Compound	Space group	System	Theory	Remark	Isotropic ⁶⁷Zn hyperfine coupling a [MHz]	Axial ⁶⁷Zn hyperfine coupling b (A∥ = a + 2b) [MHz]
wurtzite ZnO	P6$_{3}$mc, no. 186	N in an interstitial position ($\mathrm{N_{i}}$), charge +1, spin 1, about Cs symmetry, nucleus: Zn with 4 O at 1.91 to 2.11 Å, 2.81 Å from the atom with the most spin	HSE	the isotropic part lacks core polarization	2.81	1.05